Calculated properties

| Formula | Case | Theory | Remark | Final-state term of ΔE_B(N 1s) relative to the same atom in the defect-free model [eV] |
|---|---|---|---|---|
| Al₂O₃ film on the GaN(0001) substrate | N atom (bonded to 3 Ga at 1.84 to 1.87 Å; 2.0 Å from the defect's centre; 4.2 Å into the GaN from the interface at the Ga face (0001) of GaN) at a Ga vacancy (charge +2; spin moment 1 μB; 3.4 Å into the GaN from the interface at the Ga face (0001) of GaN) in a stack | PBEsol ΔSCF on HSE06 geometries | atoms' shifts narrowly missed their lab check; one small model of the interface; the glass has partly ordered; includes a wider rearrangement of the stack; atoms move off their sites | -0.15 |